Simulation summary

r2SCAN run on Y2WO6 (C2/m) (remark: doubtful) finished: harmonic mean of the directional hole effective masses = 2.347 m₀